DFT results

[r²SCAN-D4//ωB97X-D3(BJ)] the gas-phase ligand exchange SiHCl3 + AlH3 → SiH2Cl2 + AlH2Cl (remark: not checked against measurements): enthalpy of reaction at 298 K = -70.8 kJ/mol
[transition-state theory on rev-vdW-DF2//r²SCAN+rVV10] bare Co(0001), reaction Hf(NMe2)4 → Hf(NMe2)3* + NMe2* (Hf(NMe2)4 = tetrakis(dimethylamido)hafnium) at a full inhibitor layer of 3-hexyne (bound by hexyne → C6H9* + ½ H2; 3.4 per nm²), less one molecule per cell,, 1.47 nm² cell, gas at 10 Pa (remark: not checked against measurements; from a constrained structure, not a true saddle; the product can fall back, so it assumes a further step that takes 1 s; with estimated vibrations): log10 of the site-normalized net reaction rate in s⁻¹ at 150 °C, with competing channels neglected = -28.7, log10 of the site-normalized net reaction rate in s⁻¹ at 250 °C, with competing channels neglected = -26.7, log10 of the site-normalized net reaction rate in s⁻¹ at 350 °C, with competing channels neglected = -25.4
[RPBE on r²SCAN+rVV10 geometries] wurtzite-phase AlN (0001) layer between two grounded Ni-terminated NiSi2 (001) contacts, CaF₂-structure NiSi2 strained onto a film of 8 cation planes, atomically abrupt contacts, single-domain state (remark: the same calculation in r2SCAN+rVV10 missed its lab check; an electrode reconstructed; includes any change in the interface's bonding): n-type SBH difference between polarization states (away from minus toward the electrode) = 0.68 eV
[PBEsol] Si(110) slab with a single H atom adsorbed on every top-layer atom, band of the bend of SiH bonded to three Si (6 modes per cell) at the reacting site before the step Si-H* + SiMe3(NMe2) → Si-SiMe3* + HNMe2, computational cell 1.3 nm² in area (remark: not checked against measurements): surface-normal component of the infrared intensity per cell = 2.6 km/mol
[r²SCAN+rVV10] amorphous Ta2O5 with 4.7 OH/nm², reaction [C2H5O]* + Ru(tmm)(CO)3 → [C2H5O]Ru(tmm)(CO)2* + CO (Ru(tmm)(CO)3 = tricarbonyl(trimethylenemethane)ruthenium) at a full inhibitor layer of ethanol (bound by EtOH + OH* → C2H5O* + H2O; 4.7 per nm²), less one molecule per cell,, 1.27 nm² of surface per supercell (remark: an unconfirmed saddle; one patch of a glass that a learned potential made; the slab has a lower form): Bader atomic charge of the O atom taking part in the reaction, at the transition state = -1.18 e, Bader atomic charge of the Ru atom taking part in the reaction, at the transition state = 0.87 e, Bader atomic charge of the C atom taking part in the reaction, at the transition state = 1.19 e
[PW6B95-D3(BJ)//ωB97X-D3(BJ)] the gas-phase reaction MoF6 + C6H5OH → Mo(OC6H5)F5 + HF, second reactant: a molecular model of a phenolic hydroxyl; surface modeled: an oxidised carbon mask, or a resist (remark: not checked against measurements): enthalpy of reaction at 298 K = -33.9 kJ/mol
[harmonic transition-state theory on RPBE//rev-vdW-DF2] the reaction CCHCC* → CCHC* + C* on Ir(211): log₁₀ of the forward rate constant kf (s⁻¹) at 200 °C = -2.4, log₁₀ of the forward rate constant kf (s⁻¹) at 300 °C = 0.3, log₁₀ of the forward rate constant kf (s⁻¹) at 400 °C = 2.2, log10 of the reverse rate constant in s⁻¹ at 300 °C, per site at unit coverages = -3.4
[r²SCAN + T-matrix and Boltzmann transport] gallium(III) nitride, Cd atom occupying a Ga lattice site, q = -1, without phonon-carrier scattering, orientational average (remark: this method missed its lab check on dopants that give free carriers; the defect's scattering is probably a little low): n_defect for a 10% reduction in κL at 300 K = 5.9e+18 cm⁻³, n_defect for a 50% reduction in κL at 300 K = 1e+20 cm⁻³
[a mean-field microkinetic model on optB88-vdW//rev-vdW-DF2 (worse than guessing on published processes)] thermal Ru ALD on Ru(0001) using (ethylbenzene)(1,3-butadiene)Ru(0) and O2, doses: 10 Pa for 2 s then 100 Pa for 10 s, with 5 s purges, PhEt: ethylbenzene (remark: this model missed its lab check; the precursor already loosens a ligand as it lands; the model has no sink for the precursor's carbon, so any that stays limits growth; no sign that the precursor is stable): maximum deposition temperature within the ALD window, scanned from 50 to 400 °C = 400 °C
[RPBE//rev-vdW-DF2] CHCCC adsorbate on Mo(321) (remark: the same calculation in rev-vdW-DF2 missed its lab check): E_f (vs. CH4(g), H2(g)) = 5.04 eV
[r²SCAN+rVV10] wurtzite Al0.83Sc0.17N with Y on 4.17% of the cation sites, stress-free, one quasi-random Al38Sc8Y2N48 cell (remark: this method missed its lab check): high-frequency relative permittivity ε∞ perpendicular to c = 4.74, ε∞,∥ = 4.90
[DD-RSH-CAM] orthorhombic lead zirconium oxide, H atom occupying an O lattice site, occupying the 4g lattice site, which has 2 zirconium and 1 lead nearest neighbours at 2.21 Å on average (remark: this charge state isn't settled): shortest H–Zr bond length, q = +1 = 2.19 Å, Δr(H) from the lattice site, q = +1 = 0.47 Å, shortest H–Pb bond length, q = -1 = 2.11 Å, Δr(H) from the lattice site, q = -1 = 1.07 Å
[r2SCAN] amorphous In-Ga-Zn-O (In:Ga:Zn = 5:1:6), O atom (neighbours Zn at 1.93 Å (which has 4 O), Zn at 1.94 Å (4 O), In at 2.17 Å (5 O), In at 2.44 Å (6 O); 2.37 Å from the defect) at interstitial H (charge 0; as H on metal; nearest metals Zn at 1.8 Å, Zn at 1.8 Å, In at 2.1 Å, Zn at 2.9 Å and In at 3.5 Å) (remark: a learned potential made the glass; the structure isn't a minimum in HSE06; this form is never the stable one in HSE06): ¹⁷O isotropic hfcc = -27.5 MHz, smallest-magnitude ¹⁷O A-tensor principal component = -4.3 MHz, ¹⁷O HFC tensor principal value of intermediate magnitude = -4.5 MHz, largest-magnitude ¹⁷O A-tensor principal component = -73.6 MHz
[r2SCAN] Os in P63/mmc, Si on Os's site at the I2 stacking fault on (0001) (remark: this method missed its lab check; the reference site may not be converged): Δγ per 1% of sites (dilute random solution estimate) = -27.5 mJ/m²
[RPBE] pseudomorphic Ir/TiN(111) with a clean, Ti-terminated substrate (remark: the same calculation in r2SCAN+rVV10 missed its lab check on wetting; the slab's magnetism may be an artefact): film growth energy per atom for ML 1 with unstrained bulk metal as the reference (negative sign = wetting) = -0.89 eV, ΔE per atom for adding monolayer 2 from unstrained bulk metal = 0.97 eV, ΔE per atom for adding monolayer 3 from unstrained bulk metal = 0.27 eV, excess surface energy of the monolayer-covered substrate over the bare substrate, bulk-metal reference = -1.84 J/m2, Eb(1 ML) = (E_slab + N E_atom − EML/slab)/N = 7.42 eV
[LDA] tetragonal (P42/nmc) HfO2 with Ca on 6.25% of the cation sites and compensating vacancies on 3.12% of the O sites, stress-free, one quasi-random Hf30Ca2O62 cell (remark: not checked against measurements; the tetragonal cell is distorted, and is tetragonal only on average): shortest pseudocubic lattice parameter = 5.042 Å, intermediate-length cell edge in the pseudocubic setting = 5.044 Å, length of the longest pseudocubic cell edge = 5.078 Å